First-principles data

formula	space group	measured	method	result
KCdCrO$_3$	P3m1	-	r²SCAN	ρ$_{calc}$ 5.48 g/cm3; energy relative to the most stable decomposition products 140 meV atom⁻¹; cohesion energy 4.06 eV atom⁻¹
CsAgFe$_2$Te$_4$	P2	-	r2SCAN+rVV10	ρ$_{calc}$ 5.09 g/cm3; energy relative to the most stable decomposition products 87 meV atom⁻¹; cohesion energy 3.29 eV atom⁻¹
tetragonal yttrium oxyfluoride	P4/nmm	YOF (phase not stated): density 5.18 g/cm³	r²SCAN	ρ$_{calc}$ 5.14 g/cm3; energy relative to the most stable decomposition products 17 meV atom⁻¹; cohesion energy 6.81 eV atom⁻¹
calcium chromite	Pmmn	CaCr2O4 (phase not stated): density 4.8 g/cm³ (pycnometry)	r2SCAN+U	ρ$_{calc}$ 4.22 g/cm3; energy relative to the most stable decomposition products 9 meV atom⁻¹
KCrCl$_3$	Cc	-	r2SCAN+U	ρ$_{calc}$ 2.57 g/cm3; energy relative to the most stable decomposition products -2 meV atom⁻¹
knorringite (Mg$_3$Cr$_2$Si$_3$O$_{12}$)	-	density 3.83 g/cm³ (knorringite (garnet))	r2SCAN+U	ρ$_{calc}$ 3.85 g/cm3; energy relative to the most stable decomposition products 49 meV atom⁻¹
lithium aluminate	C2/m	LiAlO2 (γ, P41212): density 2.55 g/cm³	r²SCAN	ρ$_{calc}$ 3.50 g/cm3; energy relative to the most stable decomposition products 19 meV atom⁻¹; cohesion energy 5.66 eV atom⁻¹
PbPtF$_6$	R$\bar{3}$	PbPtF6 (BaGeF6 type, R-3m): density 7.98 g/cm³ (powder)	r²SCAN	ρ$_{calc}$ 8.16 g/cm3; energy relative to the most stable decomposition products -138 meV atom⁻¹; cohesion energy 3.72 eV atom⁻¹
CsTl$_4$F$_5$	C2/m	-	r²SCAN	ρ$_{calc}$ 7.03 g/cm3; cohesion energy 3.38 eV atom⁻¹
RbLu$_2$AsS$_2$	P$\bar{3}$m1	-	r²SCAN	ρ$_{calc}$ 6.32 g/cm3; energy relative to the most stable decomposition products 7 meV atom⁻¹; cohesion energy 4.99 eV atom⁻¹
TlSe-type KInS2	I4/mcm	-	r²SCAN	ρ$_{calc}$ 3.53 g/cm3; energy relative to the most stable decomposition products 25 meV atom⁻¹; cohesion energy 3.43 eV atom⁻¹
Mg(OH)$_2$·H$_2$O	P1	-	r2SCAN+rVV10	ρ$_{calc}$ 1.97 g/cm3; cohesion energy 4.03 eV atom⁻¹
BaGa2Se4	I422	BaGa2Se4 (SrAl2Se4 type, Cccm): density 4.78 g/cm³ (directly measured density)	rev-vdW-DF2	ρ$_{calc}$ 4.90 g/cm3; energy relative to the most stable decomposition products 9 meV atom⁻¹
HgMn$_2$O$_4$	I4$_1$/amd	-	r2SCAN+U	ρ$_{calc}$ 7.23 g/cm3; energy relative to the most stable decomposition products 17 meV atom⁻¹
VFeB2	Amm2	-	r²SCAN	ρ$_{calc}$ 6.22 g/cm3; energy relative to the most stable decomposition products 66 meV atom⁻¹; cohesion energy 5.98 eV atom⁻¹; N(E$_F$) 0.46 per eV per atom
Mn$_2$SeS	Pmmn	-	r2SCAN+rVV10	ρ$_{calc}$ 5.07 g/cm3; energy relative to the most stable decomposition products 6 meV atom⁻¹; cohesion energy 4.19 eV atom⁻¹
Cs2TlCrF6	Fm-3m	-	GGA-PBE	ρ$_{calc}$ 5.20 g/cm3; energy relative to the most stable decomposition products -23 meV atom⁻¹; cohesion energy 4.06 eV atom⁻¹
MgI$_2$O$_8$	P$\bar{1}$	-	r²SCAN	ρ$_{calc}$ 4.98 g/cm3; cohesion energy 3.04 eV atom⁻¹
NaAlTe$_2$	I4/mcm	-	GGA-PBE	ρ$_{calc}$ 4.27 g/cm3; energy relative to the most stable decomposition products 11 meV atom⁻¹; cohesion energy 3.01 eV atom⁻¹
Ba$_2$HgAs$_2$	Cmc2$_1$	-	r²SCAN	ρ$_{calc}$ 6.31 g/cm3; cohesion energy 3.14 eV atom⁻¹
A15 niobium-tin	Pm$\bar{3}$n	density 8.92 g/cm³ (Cr3Si type, from X-ray cell, X-ray density)	r²SCAN	ρ$_{calc}$ 8.85 g/cm3; cohesion energy 5.87 eV atom⁻¹; N(E$_F$) 1.38 per eV per atom
KGdPt$_4$	F$\bar{4}$3m	-	r²SCAN	ρ$_{calc}$ 14.20 g/cm3; energy relative to the most stable decomposition products -9 meV atom⁻¹; cohesion energy 5.34 eV atom⁻¹; N(E$_F$) 0.67 per eV per atom
SmRhGe	Pnma	-	GGA-PBE	ρ$_{calc}$ 9.14 g/cm3; energy relative to the most stable decomposition products -22 meV atom⁻¹; N(E$_F$) 0.56 per eV per atom
BaCaF4	I41/amd	-	GGA-PBE	ρ$_{calc}$ 4.12 g/cm3; energy relative to the most stable decomposition products 49 meV atom⁻¹; cohesion energy 5.26 eV atom⁻¹
YNiSi$_2$	Cmcm	-	r²SCAN	ρ$_{calc}$ 5.24 g/cm3; cohesion energy 5.40 eV atom⁻¹; N(E$_F$) 0.336 per eV per atom
Ni$_2$AlSi	P6$_3$/mmc	-	r²SCAN	ρ$_{calc}$ 5.97 g/cm3; energy relative to the most stable decomposition products -6 meV atom⁻¹; cohesion energy 4.98 eV atom⁻¹; N(E$_F$) 0.27 per eV per atom
La$_4$BiO$_4$I	C2/m	-	r2SCAN+rVV10	ρ$_{calc}$ 6.96 g/cm3; energy relative to the most stable decomposition products -46 meV atom⁻¹; cohesion energy 6.35 eV atom⁻¹
Sr(HF2)F	P4/nmm	Sr(HF2)F (phase not stated): density 3.999 g/cm³	GGA-PBE	ρ$_{calc}$ 3.40 g/cm3; energy relative to the most stable decomposition products 11 meV atom⁻¹; cohesion energy 4.49 eV atom⁻¹
LiMnSb	P4/nmm	-	r2SCAN+rVV10	ρ$_{calc}$ 5.24 g/cm3; energy relative to the most stable decomposition products 119 meV atom⁻¹; cohesion energy 3.01 eV atom⁻¹; N(E$_F$) 0.18 per eV per atom
Zr$_2$HgC	P6$_3$/mmc	-	r²SCAN	ρ$_{calc}$ 9.11 g/cm3; cohesion energy 5.57 eV atom⁻¹; N(E$_F$) 0.45 per eV per atom
Zr2Zn3Al3	Im-3m	-	r²SCAN	ρ$_{calc}$ 5.75 g/cm3; energy relative to the most stable decomposition products -20 meV atom⁻¹; cohesion energy 3.81 eV atom⁻¹; N(E$_F$) 0.24 per eV per atom
MgMn$_2$N$_2$	I4/mmm	-	r²SCAN	ρ$_{calc}$ 4.79 g/cm3; cohesion energy 4.05 eV atom⁻¹; N(E$_F$) 0.309 per eV per atom